Crystal	Space group	Method	Calculated band gap Eg [eV]	lab value
smithsonite (ZnCO3)	R-3c	G0W0 with spin-orbit coupling	6.92	-
Ag2HgSI2	Cmc2_1	r2SCAN+rVV10	1.72	-
Hf7MoO16	P1	HSE06	3.07	-
WTe3O12	P-1	r²SCAN	2.53	-
ZnSnAsP	I2_12_12_1	evGW0	1.21	-
Hf3Ni3Sb4	I-43d	PBEsol	0.56	-
Li2ZrTeO6	R3	r²SCAN	3.74	band gap = 4.06 eV
K2SiSeS2	C2/m	r2SCAN+rVV10	2.87	-
ordered CsSe0.5S0.5	Imm2	G0W0 with spin-orbit coupling	3.75	-
MnIn31O32	I4mm	HSEsol	1.16	-
Li2CdSiSe4	I-42m	r2SCAN+rVV10	2.30	-
BiScO4	Cmmm	HSE06	1.93	-
C4O2S4	P2_1/c	an optimally tuned hybrid	4.81	-
ZrI4	P2/c	r2SCAN+rVV10	2.03	-
Ga8CrTa7F48	P1	HSE06	2.33	-
MgSbO3	R3	HSE06	3.03	-